Simulation summary

Y2Pd2B2CN [P4mm] by r2SCAN -> electrons per atom (filled shells, Y 4d) 1.6, band centre from the Fermi level (filled shells, Y 4d) -3.43 eV, electrons per atom (filled shells, Pd 4d) 9.1, band centre from the Fermi level (filled shells, Pd 4d) -4.14 eV, electrons per atom (filled shells, B 2p) 2.2, band centre from the Fermi level (filled shells, B 2p) -4.94 eV
Ni9Se8 [#225] by r2SCAN -> electrons per atom (filled shells, Ni 3d) 8.8, band centre from the Fermi level (filled shells, Ni 3d) -2.28 eV, electrons per atom (filled shells, Se 4p) 4.5, band centre from the Fermi level (filled shells, Se 4p) -4.69 eV
RbPaN2 [R-3m] by r2SCAN -> electrons per atom (filled shells, N 2p) 3.9, band centre from the valence band top (filled shells, N 2p) -1.51 eV
Tl2UTe2O8 [P-1] by r2SCAN -> electrons per atom (filled shells, U 5f) 2.5, band centre from the valence band top (filled shells, U 5f) -2.14 eV, electrons per atom (filled shells, Te 5s) 1.3, band centre from the valence band top (filled shells, Te 5s) -8.26 eV, electrons per atom (filled shells, Te 5p) 1.9, band centre from the valence band top (filled shells, Te 5p) -4.06 eV
LaIr2In5 [#71] by r2SCAN -> electrons per atom (filled shells, La 5d) 1.9, band centre from the Fermi level (filled shells, La 5d) -2.25 eV, electrons per atom (filled shells, La 4f) 0.2, band centre from the Fermi level (filled shells, La 4f) -1.33 eV, electrons per atom (filled shells, Ir 5d) 8.2, band centre from the Fermi level (filled shells, Ir 5d) -2.36 eV
V2Fe3 [#139] by r2SCAN -> electrons per atom (filled shells, V 3d) 3.9, band centre from the Fermi level (filled shells, V 3d) -2.40 eV, electrons per atom (filled shells, Fe 3d) 6.7, band centre from the Fermi level (filled shells, Fe 3d) -2.96 eV
RbAuH2F8 [#12] by r2SCAN+rVV10 -> electrons per atom (filled shells, F 2p) 5.5, band centre from the valence band top (filled shells, F 2p) -2.25 eV
CaMg2Sn2 [#129] by r2SCAN -> electrons per atom (filled shells, Sn 5s) 1.7, band centre from the Fermi level (filled shells, Sn 5s) -7.46 eV, electrons per atom (filled shells, Sn 5p) 4.0, band centre from the Fermi level (filled shells, Sn 5p) -2.38 eV
KAuCO3 [Ibca] by r2SCAN -> electrons per atom (filled shells, K 3p) 6.0, band centre from the valence band top (filled shells, K 3p) -13.38 eV, electrons per atom (filled shells, Au 5d) 9.6, band centre from the valence band top (filled shells, Au 5d) -3.17 eV, electrons per atom (filled shells, C 2p) 1.4, band centre from the valence band top (filled shells, C 2p) -7.81 eV
sodium iron(III) sulfate [#12] by r2SCAN+U -> electrons per atom (filled shells, Fe 3d) 5.6, band centre from the valence band top (filled shells, Fe 3d) -6.03 eV, electrons per atom (filled shells, S 3p) 1.2, band centre from the valence band top (filled shells, S 3p) -6.24 eV, electrons per atom (filled shells, O 2p) 4.9, band centre from the valence band top (filled shells, O 2p) -3.05 eV
DyPtGa [Pnma] by r2SCAN -> electrons per atom (filled shells, Dy 5d) 2.1, band centre from the Fermi level (filled shells, Dy 5d) -2.89 eV, electrons per atom (filled shells, Pt 5d) 8.9, band centre from the Fermi level (filled shells, Pt 5d) -3.71 eV, electrons per atom (filled shells, Ga 4s) 1.2, band centre from the Fermi level (filled shells, Ga 4s) -6.84 eV
Sr2AgAuAs2 [#187] by r2SCAN+rVV10 -> electrons per atom (filled shells, Ag 4d) 9.8, band centre from the Fermi level (filled shells, Ag 4d) -5.57 eV, electrons per atom (filled shells, Au 5d) 9.7, band centre from the Fermi level (filled shells, Au 5d) -5.33 eV, electrons per atom (filled shells, As 4s) 1.8, band centre from the Fermi level (filled shells, As 4s) -11.43 eV
CdGeN2 [Pna21] by r2SCAN -> electrons per atom (filled shells, Cd 4d) 10, band centre from the valence band top (filled shells, Cd 4d) -7.07 eV, electrons per atom (filled shells, Ge 4s) 1.0, band centre from the valence band top (filled shells, Ge 4s) -10.68 eV, electrons per atom (filled shells, Ge 4p) 1.2, band centre from the valence band top (filled shells, Ge 4p) -4.23 eV
BaAgAuZn2 [Imm2] by r2SCAN -> electrons per atom (filled shells, Zn 3d) 10, band centre from the Fermi level (filled shells, Zn 3d) -7.43 eV
Er4Rh7Sb6 [#229] by r2SCAN -> electrons per atom (filled shells, Sb 5p) 3.4, band centre from the Fermi level (filled shells, Sb 5p) -4.29 eV
Y2TaMnSi2 [#115] by r2SCAN -> electrons per atom (filled shells, Y 4d) 2.1, band centre from the Fermi level (filled shells, Y 4d) -1.97 eV, electrons per atom (filled shells, Ta 5d) 4.1, band centre from the Fermi level (filled shells, Ta 5d) -2.19 eV, electrons per atom (filled shells, Mn 3d) 5.7, band centre from the Fermi level (filled shells, Mn 3d) -2.46 eV
Y4Pt5Zn [#12] by r2SCAN -> electrons per atom (filled shells, Y 4d) 2.0, band centre from the Fermi level (filled shells, Y 4d) -2.89 eV, electrons per atom (filled shells, Pt 5d) 9.1, band centre from the Fermi level (filled shells, Pt 5d) -3.39 eV, electrons per atom (filled shells, Zn 3d) 10, band centre from the Fermi level (filled shells, Zn 3d) -7.40 eV
LaAg2GeSi [#107] by r2SCAN -> electrons per atom (filled shells, Ge 4s) 1.4, band centre from the Fermi level (filled shells, Ge 4s) -8.92 eV, electrons per atom (filled shells, Ge 4p) 3.1, band centre from the Fermi level (filled shells, Ge 4p) -2.99 eV, electrons per atom (filled shells, Si 3p) 3.1, band centre from the Fermi level (filled shells, Si 3p) -3.18 eV
C16H14CoN4O2S2 [#2] by r2SCAN+rVV10 -> electrons per atom (filled shells, Co 3d) 7.3, band centre from the valence band top (filled shells, Co 3d) -2.08 eV, electrons per atom (filled shells, C 2p) 2.6, band centre from the valence band top (filled shells, C 2p) -5.55 eV, electrons per atom (filled shells, O 2p) 4.5, band centre from the valence band top (filled shells, O 2p) -4.14 eV
Lu2Co3Si5 [C2/c] by r2SCAN -> electrons per atom (filled shells, Si 3p) 2.8, band centre from the Fermi level (filled shells, Si 3p) -4.29 eV
Li2Fe3SbO8 [#186] by r2SCAN+U -> electrons per atom (filled shells, Fe 3d) 5.6, band centre from the valence band top (filled shells, Fe 3d) -5.94 eV, electrons per atom (filled shells, Sb 5s) 0.7, band centre from the valence band top (filled shells, Sb 5s) -8.56 eV, electrons per atom (filled shells, Sb 5p) 1.1, band centre from the valence band top (filled shells, Sb 5p) -5.13 eV
C12H10Cl2HgN4O2 [#13] by r2SCAN+rVV10 -> electrons per atom (filled shells, N 2p) 3.5, band centre from the valence band top (filled shells, N 2p) -4.93 eV, electrons per atom (filled shells, H 1s) 0.6, band centre from the valence band top (filled shells, H 1s) -6.22 eV, electrons per atom (filled shells, Cl 3p) 5.6, band centre from the valence band top (filled shells, Cl 3p) -1.39 eV
AgAu4Sb [#65] by r2SCAN -> electrons per atom (filled shells, Ag 4d) 9.9, band centre from the Fermi level (filled shells, Ag 4d) -4.56 eV, electrons per atom (filled shells, Au 5d) 9.7, band centre from the Fermi level (filled shells, Au 5d) -4.54 eV, electrons per atom (filled shells, Sb 5s) 1.9, band centre from the Fermi level (filled shells, Sb 5s) -9.45 eV
Cr2V4O13 [#14] by r2SCAN+U -> electrons per atom (filled shells, Cr 3d) 4.0, band centre from the valence band top (filled shells, Cr 3d) -2.34 eV, electrons per atom (filled shells, V 3d) 2.9, band centre from the valence band top (filled shells, V 3d) -4.12 eV, electrons per atom (filled shells, O 2p) 4.8, band centre from the valence band top (filled shells, O 2p) -3.24 eV
RbPa3S6 [#11] by r2SCAN+rVV10 -> electrons per atom (filled shells, Rb 4p) 6.0, band centre from the Fermi level (filled shells, Rb 4p) -11.91 eV, electrons per atom (filled shells, Pa 6d) 2.4, electrons per atom (filled shells, Pa 5f) 1.8, band centre from the Fermi level (filled shells, Pa 5f) -1.51 eV, electrons per atom (filled shells, S 3p) 4.5
K2PdC2 [#164] by r2SCAN -> electrons per atom (filled shells, K 3p) 6.0, band centre from the valence band top (filled shells, K 3p) -14.04 eV, electrons per atom (filled shells, Pd 4d) 9.3, band centre from the valence band top (filled shells, Pd 4d) -1.45 eV, electrons per atom (filled shells, C 2p) 3.3, band centre from the valence band top (filled shells, C 2p) -3.21 eV
LaZnIn [P63/mmc] by r2SCAN -> electrons per atom (filled shells, La 5d) 2.3, band centre from the Fermi level (filled shells, La 5d) -1.83 eV, electrons per atom (filled shells, La 4f) 0.1, band centre from the Fermi level (filled shells, La 4f) -1.21 eV, electrons per atom (filled shells, Zn 3d) 9.9, band centre from the Fermi level (filled shells, Zn 3d) -7.31 eV
Li8SiO6 [P63cm] by r2SCAN -> electrons per atom (filled shells, Si 3p) 0.9, band centre from the valence band top (filled shells, Si 3p) -4.35 eV, electrons per atom (filled shells, O 2p) 5.4, band centre from the valence band top (filled shells, O 2p) -2.00 eV
Y8PtAs3Se4 [R-3m] by r2SCAN -> electrons per atom (filled shells, Y 4d) 2.0, electrons per atom (filled shells, Pt 5d) 9.0, band centre from the Fermi level (filled shells, Pt 5d) -3.68 eV, electrons per atom (filled shells, As 4s) 1.5, band centre from the Fermi level (filled shells, As 4s) -11.28 eV, electrons per atom (filled shells, As 4p) 4.0
CsKTcF6 [#163] by r2SCAN -> electrons per atom (filled shells, Cs 5p) 6.0, band centre from the valence band top (filled shells, Cs 5p) -6.65 eV, electrons per atom (filled shells, K 3p) 6.0, band centre from the valence band top (filled shells, K 3p) -11.86 eV, electrons per atom (filled shells, Tc 4d) 4.5, band centre from the valence band top (filled shells, Tc 4d) -3.16 eV
Gd3Ni13B2 [#191] by r2SCAN -> electrons per atom (filled shells, Gd 5d) 2.4, band centre from the Fermi level (filled shells, Gd 5d) -2.99 eV, electrons per atom (filled shells, Gd 4f) 7.1, band centre from the Fermi level (filled shells, Gd 4f) -4.77 eV, electrons per atom (filled shells, Ni 3d) 8.8, band centre from the Fermi level (filled shells, Ni 3d) -2.08 eV
Sr4Pd2Ag3 [C2/m] by r2SCAN -> electrons per atom (filled shells, Pd 4d) 9.7, band centre from the Fermi level (filled shells, Pd 4d) -2.64 eV, electrons per atom (filled shells, Ag 4d) 9.9, band centre from the Fermi level (filled shells, Ag 4d) -4.84 eV